Compound & Space group & Case & Theory & Remark & Result \\
\hline
In2Al2AsBi3 & P-4m2 & on the lattice of In2Al2AsSb3 & r2SCAN meta-GGA & - & nearest-neighbor distance averaged over all atoms 2.671 Å; average distance from the Bi site to its 4 nearest neighbors 2.769 Å \\
tetragonal CuAcOTe & P4/nmm, #129 & - & DFT (PBEsol) & doubtful & mean high-frequency relative permittivity 8.670; mean long-wavelength refractive index 2.944 \\
Cs2SeI4 & I4/mmm & - & DD-RSH-CAM & - & calculated smallest direct gap 3.638 eV \\
cubic AlCo$_{4}$Nb & F$\bar{4}$3m, #216 & uniaxial strain ε = +1.5% along [001] & MACE-MPA-0 (machine-learned potential) & - & strain energy per atom 1.292 meV atom⁻¹; uniaxial stress (+ tensile, − compressive) 2.240 GPa \\
Rb2NaAsBr2Cl4 & I4/mmm & - & DFT-LDA & - & electron effective mass 0.47 m0 \\
monoclinic WMo$_{3}$O$_{12}$ & Cm, #8 & - & HSE06 hybrid DFT & - & formation enthalpy -1.93 eV atom⁻¹ \\
rhombohedral RhAcH$_{6}$ & R$\bar{3}$m, #166 & - & DFT (PBEsol) & - & G$_{Hill}$ 43.53 GPa; VRH Young's modulus 107.1 GPa; elastic constant C$_{11}$ 138.4 GPa; elastic constant C$_{12}$ 36.49 GPa; elastic constant C$_{13}$ 37.96 GPa \\
tetragonal Ge$_{5}$SSe$_{2}$Te$_{2}$ & I4mm, #107 & - & r2SCAN+SOC & - & directional harmonic mean hole mass ⟨1/m$_{h}$*⟩⁻¹ 0.085 m0 \\
monoclinic PbSn$_{4}$GeSi$_{2}$ & Cm, #8 & - & MACE-MPA-0 (machine-learned potential) & - & bulk modulus 44 GPa \\
orthorhombic AlGa$_{3}$AsSb$_{3}$ & Pmm2, #25 & (100)-plane biaxial strain: +2.4% & DFT (PBEsol) & - & frequency of the lowest Γ-point optical mode (negative values denote imaginary frequencies) 53.00 cm⁻¹ \\
antiperovskite SnSr$_{3}$O & Pm$\bar{3}$m, #221 & - & r2SCAN meta-GGA & - & formation enthalpy -1.70 eV atom⁻¹ \\
orthorhombic Al$_{3}$CuRh$_{2}$ & Cmmm, #65 & - & PET-OMat-S (machine-learned potential) & - & frequency of the lowest Γ-point optical mode (negative values denote imaginary frequencies) 57.73 cm⁻¹ \\
tetragonal AlGa$_{2}$N$_{3}$ & I$\bar{4}$m2, #119 & uniaxial strain ε = +1.6% along [110] & r2SCAN meta-GGA & - & frequency of the lowest Γ-point optical mode (negative values denote imaginary frequencies) 179.4 cm⁻¹; orientation-averaged phonon thermal conductivity at 300 K 119.6 W/mK; lattice thermal conductivity perpendicular to the c axis at 300 K 138.0 W/mK; mean phonon thermal conductivity κ$_{ph}$ at 300 K, excluding phonon-isotope scattering 131.0 W/mK \\
In2Ga3AsBi4 & R3m & - & DFT (PBEsol) & without LO-TO splitting & highest Γ-point phonon frequency 199 cm⁻¹ \\
hexagonal Ga$_{3}$AuPt$_{2}$Mg$_{3}$ & P$\bar{6}$2m, #189 & - & HSE06 hybrid DFT & - & calculated bandgap 0.00 eV \\
rhombohedral Cu$_{3}$K$_{2}$CsAs$_{2}$ & R$\bar{3}$m, #166 & under 2 GPa pressure & r2SCAN meta-GGA & - & atomic volume 24.4 Å^3/atom \\